MgPb2SnSe4 in C2/m by PBEsol (remark: doubtful: the gap is so narrow that the bands may be inverted) → mh* (harmonic average over directions) 0.144 mₑ
YSiGe in P6/mmm, m/n superlattice, m = 2, n = 2 by HSE06 → calculated energy band gap 0.00 eV
GaVO4 in I-4 by PBEsol → atomic volume 20.4 Å3/atom
Sn2SeS in P-1, 4 + 4 superlattice by HSE06 → calculated energy band gap 0.68 eV
AgCuAlGaSe2Te2 in C2, m/n superlattice, m = 1, n = 1 by PBEsol → atomic volume 25.5 Å3/atom
LuOBr, nanosheet, parallel-stacked bilayer, Br on top of O by rVV10 → conduction band minimum below the vacuum level 3.51 eV
In2SeS in P4/nmm, 2 + 2 superlattice by MACE-MPA-0 (machine-learned potential) → Hill-averaged shear modulus GH 15.93 GPa, VRH Young's modulus 39.69 GPa, Poisson's ratio (Voigt–Reuss–Hill average) 0.245, speed of sound (longitudinal, polycrystalline) 2.865 km s⁻¹, transverse wave speed cT in a polycrystalline solid 1.664 km s⁻¹, Debye temperature from elastic constants 189.1 K
Sc2TaNbN4 in P3m1, m/n superlattice, m = 3, n = 3 by r²SCAN → atomic volume 10.9 Å3/atom